{"compound": "Fe3NiSbAs7", "space_group": "Pm, no. 6", "method": "GGA-PBE", "average distance from Sb to its 3 nearest neighbors [angstrom]": 2.516, "average distance from As to its 3 nearest neighbors [angstrom]": 2.393}
{"compound": "Sb8Te3Se3", "space_group": "C2/m", "method": "GGA-PBE", "average distance from Sb to its 3 nearest neighbors [angstrom]": 2.934}
{"compound": "B4AlSbAs4", "space_group": "Cm, no. 8", "method": "GGA-PBE", "average distance from Sb to its 3 nearest neighbors [angstrom]": 2.275, "average distance from As to its 3 nearest neighbors [angstrom]": 2.144}